Simulation summary

[rSCAN] HfSi (No. 216) (remark: doubtful: it includes the strain energy of another functional's geometry): total-energy difference E − E_Pnma = 1309 meV per atom